Simulation summary

Within r2SCAN+rVV10, C30H30HgN4 [P-1, No. 2] is found to have a nearest neighbours (H–C) of 1.08 Å, a nearest neighbours (N–C) of 1.28 Å, a nearest neighbours (C–C) of 1.38 Å and a nearest neighbours (Hg–C) of 2.08 Å.